Computed values

HISS gives a sheet of Sn2HfF8 (C2/m) (2 layers) an electron affinity χ of 1.55 eV. DFT-LDA predicts that the (100) facet of Cd4AsSe2I (I-42m, no. 121) (6.2 Å film) has an electron affinity χ of 4.06 eV. r2SCAN meta-GGA gives the (001) facet of Pb2SnS3 (Pmmn, no. 59) (11.8 Å film) an electron affinity χ of 2.93 eV. DFT (PBEsol) predicts that the (11-20) facet of YAgS2 (P3m1, no. 156) (6.0 Å film) has an electron affinity χ of 3.36 eV. DFT (PBEsol) gives the (010) facet of Bi4S5Se (C2/m, no. 12) (8.1 Å film) an electron affinity χ of 4.65 eV. WC predicts that the (101) facet of Cs2TeI4 (I4/mmm, no. 139) (6.4 Å film) has an electron affinity χ of 3.26 eV. r²SCAN+rVV10 gives the (001) surface of CoGeTe (Pbca) (16.5 Å film) an electron affinity χ of 4.78 eV. r2SCAN meta-GGA gives the (11-20) facet of InSnBr3 (R-3, no. 148) (7.8 Å film) an electron affinity χ of 3.36 eV. AM05 predicts that the (010) facet of GaAl3P2Sb2 (Cm, no. 8) (8.2 Å film) has an electron affinity χ of 3.97 eV. HISS predicts that the (100) facet of trirutile Li2GeF6 (9.2 Å film) has an electron affinity χ of 3.58 eV. HSE06 hybrid DFT predicts that a nanosheet of InGa3Se4 (remark: doubtful) has an electron affinity χ of 3.79 eV. DFT (PBEsol) predicts that the (100) surface of ZnSb2 (P43212) (8.9 Å film) has an electron affinity χ of 4.04 eV.